DFT results

reactant complex of the gas-phase ligand exchange MoHCp(CO)3 + Al(CH3)3 → Mo(CH3)Cp(CO)3 + AlH(CH3)2, S = 0 by ωB97X-D3(BJ) -> relative entropy at 298 K and 1 bar (vs. separated reactants) -166.8 J/(mol K), Hirshfeld partial charge summed over the first reactant's atoms 0.24 e
intermediate complex in the ligand exchange ReF6 + BH3 → ReHF5 + BH2F in the gas phase, doublet (S = 1/2), with the breaking bond not yet broken and the forming bond already formed by ωB97X-D3(BJ) -> relative entropy at 298 K and 1 bar (vs. separated reactants) -142.1 J/(mol K), r(Re–B) for the extra bond linking the two reactants 2.58 Å, Re–B Mayer BO (additional inter-reactant bond) 0.25, Hirshfeld partial charge summed over the first reactant's atoms -0.01 e, integrated spin density on the atoms of reactant 1 1.01
reactant complex of the gas-phase insertion Ti(N(CH3)2)2Cl2 + SiCl2 → Ti(N(CH3)2)2(SiCl3)Cl, S = 0 by ωB97X-D3(BJ) -> relative entropy at 298 K and 1 bar (vs. separated reactants) -195.2 J/(mol K), titanium–chlorine interatomic distance (shorter additional reactant–reactant bond) 2.65 Å, MBO(Ti–Cl) for the shorter additional inter-reactant bond 0.39, Ti···Cl separation in the longer of the additional bonds joining the reactants 2.71 Å, bond order (Mayer) of the longer extra titanium–chlorine bond joining the two reactants 0.34, Hirshfeld partial charge summed over the first reactant's atoms -0.01 e
prereaction complex for the ligand exchange Ta(CH3)3Cl2(g) + SiH3N(CH3)2(g) → Ta(N(CH3)2)(CH3)2Cl2(g) + SiH3CH3(g), S = 0 by ωB97X-D3(BJ) -> relative entropy at 298 K and 1 bar (vs. separated reactants) -211.1 J/(mol K), Hirshfeld partial charge summed over the first reactant's atoms -0.13 e